DFT results

Compound; Symmetry; Method; Static refractive index n(0); Optical permittivity ε_opt; Refractive index at a wavelength of 589 nm; Birefringence Δn at long wavelengths; Refractive-index anisotropy at 589 nm; Direct absorption onset at α = 1 μm⁻¹ [eV]
Tl2Mn2TiSe4; C2/m; r2SCAN shifted to the HSE06 gap; 3.02; 9.14; 3.56; 0.206; 0.657; 1.37